## an isolated pair of neutral Be and Sc atoms, lowest electronic state found, relative to the separate atoms
scalar-relativistic PBE0 results
remark: not checked against measurements
interatomic potential energy U(r) at r = 1.3 Å: 7.183 eV
interatomic potential energy U(r) at r = 1.4 Å: 5.289 eV
interatomic potential energy U(r) at r = 1.5 Å: 3.953 eV
interatomic potential energy U(r) at r = 1.6 Å: 2.879 eV
interatomic potential energy U(r) at r = 1.8 Å: 1.407 eV
interatomic potential energy U(r) at r = 2 Å: 0.226 eV

## HfCl4/Ge(100)-p(2×2), clean surface with buckled dimers, non-dissociative adsorption, θ = 0.78 nm⁻²
RPBE-D3//r2SCAN+rVV10 results
remark: the same calculation in r2SCAN+rVV10 missed its lab check
E_slab+ads − E_slab − E_ads,free: -0.80 eV

## 4H-silicon carbide, Ni at the C position, substitutional site 2a, coordination number 4 with Si ligands, mean bond length at the site 1.89 Å
r2SCAN results
nickel Bader net charge at a total defect charge of +2: -0.84 e
nickel Bader net charge at a total defect charge of +1: -1.59 e

## wurtzite gallium nitride (space group P63mc), B at the Ga position, uncharged defects at 1E20/cm3, mean over crystal directions
HSE06 (partly with r2SCAN force constants) + T-matrix and Boltzmann transport results
remark: the same calculation in r2SCAN missed its lab check; from a small supercell, whose images affect the defect strongly
κ_ph at T = 200 K: 248 W/mK
κ_ph at T = 400 K: 117 W/mK
κ_ph at T = 600 K: 78.9 W/mK

## amorphous InGaZnO4 of low density (4.75 g/cm³), O atom (bonded to 1 In, 1 Ga and 1 Zn; 3.31 Å from the defect) at an O vacancy (charge +2; the missing O was bonded to 2 In, 1 Ga and 1 Zn; nearest metals Ga at 2.1 Å, In at 2.2 Å, In at 2.7 Å, Zn at 2.9 Å and Ga at 3.1 Å)
r2SCAN results
remark: not checked against measurements; a learned potential made the glass; includes a lasting rearrangement of the glass; without the cell's charged background, about 0.2 eV higher per unit of positive charge; with the core hole its sign may differ
initial-state O 1s core-level binding energy shift relative to the O average in the defect-free film: 0.55 eV
O 1s binding energy shift without final-state effects, relative to the same atom in the absence of the defect: 0.30 eV

## elementary step CH3N(CH2)CH3* → CH3N(CH2)CH2* + H* at the Al/Rh-terminated (110) surface of RhAl
RPBE//rev-vdW-DF2 results
forward activation barrier from the adsorbed reactant: 0.89 eV

## Ca in place of Al at the 180° domain wall on (21-30) in wurtzite AlN, an IDB* with a kink every 2½ cells, whose step moves those kinks, charge -1, one defect per 82 Å² of wall
r2SCAN+rVV10 results
remark: not checked against measurements; uncorrected for its images' field, which can attract the wall
migration barrier for the domain-wall step through the defect, easier direction: 0.807 eV
activation energy for the domain wall to step through the defect (harder direction): 0.842 eV
E_a for domain-wall motion past the defect (overall, easy direction): 1.298 eV
ΔE_barrier for the DW to pass the defect, overall, harder direction: 1.334 eV

## amorphous In-Zn oxide (In:Zn = 1:3), O atom (bonded to 4 Zn; 3.68 Å from the defect) at an O vacancy holding two H (charge +2; as one H on metal and a hydroxyl; the missing O was bonded to 2 In and 2 Zn; nearest metals Zn at 1.8 Å, Zn at 2.3 Å, In at 2.5 Å, In at 2.6 Å and Zn at 2.8 Å)
r2SCAN results
remark: not checked against measurements; a learned potential made the glass; without the cell's charged background, about 0.2 eV higher per unit of positive charge; with the core hole its sign may differ
initial-state O 1s core-level binding energy shift relative to the O average in the defect-free film: 0.23 eV
O 1s binding energy shift without final-state effects, relative to the same atom in the absence of the defect: 0.06 eV